Computed values

VZn3Pt5 (Imm2, No. 44) by vdW-DF2 -> density of electronic states g(E) within roughly 0.4 eV on either side of the Fermi level 0.671 states/eV per atom